DFT results

Calculations on AlGaInScO₆ [R3, rhombohedral] (-3% (0001) biaxial strain) with DFT-PBE yield a (0001) out-of-plane strain of 2.393 %.
Calculations on Al₃CuRu₄Nb₂ [Amm2, orthorhombic] with DFT-r2SCAN yield an a of 3.089 Å, a unit-cell parameter b of 4.273 Å, a unit-cell edge length c of 21.69 Å, a mass per unit volume of 8.523 g/cm3, a mean nearest-neighbour (NN) spacing of 2.589 Å and a shortest Ru nearest-neighbour distance of 2.570 Å.
Calculations on a two-dimensional (2D) nanosheet of GaLiSSe (keeping the InGaSSe lattice) with DFT (LDA) (remark: doubtful) yield a valence band maximum below the vacuum level of 3.74 eV.
With DFT (LDA), we obtain for ZrSe2 [Fm-3m] (remark: doubtful) an electronic DOS in a window of about ±0.2 eV centered on the Fermi energy of 0.526 states/eV per atom.